{"compound": "monoclinic HfO2", "space_group": "P21/c", "system": "Cu on Hf's site, charge +1, spin 1, about C1 symmetry, nucleus: Cu with 4 O at 1.80 to 1.84 Å, part of the defect, 1.84 Å from the atom with the most spin", "method": "DD-PBE0 on HSE06 geometries", "remark": "transition-metal guests' couplings missed their lab check; a lower, rearranged state exists; the ground state is unsure", "isotropic ⁶³Cu hyperfine coupling a [MHz]": -47.9, "axial ⁶³Cu hyperfine coupling b (A∥ = a + 2b) [MHz]": 9.12}
{"compound": "beta-Ga2O3", "system": "Cu-for-Ga substitution, charge -1, spin 1/2, on the Ga site with 6 O at a mean 2.00 Å, about C1 symmetry, nucleus: Cu with 6 O at 1.95 to 2.25 Å, part of the defect and with the most spin", "method": "r²SCAN on HSE06 geometries", "remark": "transition-metal guests' couplings missed their lab check; much of the isotropic part may be the PAW potential's error; the orbital term is left out, and may be large", "isotropic ⁶³Cu hyperfine coupling a [MHz]": -197}
{"compound": "Si-I", "system": "Cu at an interstitial site adjacent to Zn at a substitutional site, charge 0, spin 1/2, about Cs symmetry, nucleus: Cu with 1 Zn at 2.32 Å and 7 Si at 2.52 to 2.89 Å, part of the defect, 2.53 Å from the atom with the most spin", "method": "r²SCAN on HSE06 geometries", "remark": "transition-metal guests' couplings missed their lab check; much of the isotropic part may be the PAW potential's error; the orbital term is left out, and may be large", "isotropic ⁶³Cu hyperfine coupling a [MHz]": -74.2}
{"compound": "bixbyite In2O3", "space_group": "Ia-3", "system": "Cu on In's site, charge -1, spin 1/2, on the In site with 6 O at a mean 2.19 Å, about C2 symmetry, nucleus: Cu with 4 O at 1.99 to 2.17 Å, part of the defect and with the most spin", "method": "r²SCAN on HSE06 geometries", "remark": "transition-metal guests' couplings missed their lab check; much of the isotropic part may be the PAW potential's error; the orbital term is left out, and may be large", "isotropic ⁶³Cu hyperfine coupling a [MHz]": -299}
{"compound": "anatase (TiO2)", "system": "Cu-for-Ti substitution, charge 0, spin 3/2, about C2v symmetry, nucleus: Cu with 6 O at 1.96 to 2.02 Å, part of the defect and with the most spin", "method": "PBEsol on HSE06 geometries", "remark": "transition-metal guests' couplings missed their lab check; a lower, rearranged state exists; much of the isotropic part may be the PAW potential's error; the orbital term is left out, and may be large", "isotropic ⁶³Cu hyperfine coupling a [MHz]": -125}